Simulation summary

* AgNiO2 (C2/c), (001) surface, 5.0 Å film: DFT (PBEsol) CBM depth below vacuum 5.05 eV
* monoclinic Sc2Pd2Ge3 (P21/m, no. 11): r2SCAN+SOC density of states within about 0.4 eV of the Fermi energy 0.438 states/eV per atom
* SbSe2 (R-3m): r2SCAN+D3(BJ) heat of formation -0.18 eV atom⁻¹
* rock-salt YP (Fm-3m), Te substituting for P, 1 in 16: PET-OMat-S (machine-learned potential) ΔE_sub 0.30 eV
* Ta2CoNi5Al4 (I4/mmm): DFT (PBEsol) mean atomic volume 12.3 Å³ per atom
* ZrCd3 (Pm-3m), neutral C interstitial, 32-atom cell: hybrid DFT (HSE06) density of states within about 0.4 eV of the Fermi energy 0.535 states/eV per atom
* rhombohedral Cd3Hg2Zn2S7 (R3m, no. 160): DFT (PBEsol) calculated max. energy gap near EF 0.275 eV, calculated energy of the lowest unoccupied state relative to the highest occupied state 0.275 eV
* BaPd6Sb4 (P-6m2), Sn substituting for Sb (9-fold site), 1 in 12: r2SCAN+rVV10 ΔE_sub -0.16 eV